Formula	Symmetry	Functional	Energy of formation [eV/atom]
CsVWO6	Fddd	r²SCAN	-2.44
tetragonal Nb2 O7 W1	I-4m2	r²SCAN	-2.54